Y2ScAlN4 (R-3m, rhombohedral), carbon-on-nitrogen substitution (next to 3 Al and 3 Y), substituted fraction x = 1/16 / DFT-LDA / a: 3.243 angstrom / cell length c: 31.14 angstrom / avg. dopant–NN distance (6 neighbors): 2.292 angstrom / relative change in mean atomic volume: 0.777 %